Calculated properties

formula; system; theory; remark; ¹¹⁵In C_Q [MHz]
amorphous In-Zn-O with In:Zn = 1:3; "In atom (bonded to 5 O; to 6 O without the defect; 3.35 Å from the defect) at an O vacancy holding two H (charge +2; as one H on metal and a hydroxyl; the missing O was bonded to 1 In and 3 Zn; nearest metals In at 1.9 Å, Zn at 2.2 Å, Zn at 2.2 Å, Zn at 2.3 Å and In at 3.3 Å)"; HSE06 on r²SCAN geometries; "such values missed their lab check, which had only other elements; a learned potential made the glass"; 124